Q: What does r2SCAN+U give for PtVO$_3$ in P$\bar{1}$?
A: The mean atomic volume is 11.7 Å3/atom.

Task: estimate the r2SCAN+rVV10 result for Cd$_2$SbAs$_2$I in C2/c.
Answer: mean atomic volume 28.9 Å3/atom

Task: estimate the r2SCAN result for Rb$_3$AuSi$_4$ in Pmmn.
Answer: mean atomic volume 32.0 Å3/atom

Q: What does r2SCAN+rVV10 give for CrV$_2$Te$_4$ in Cm?
A: The mean atomic volume is 24.3 Å3/atom.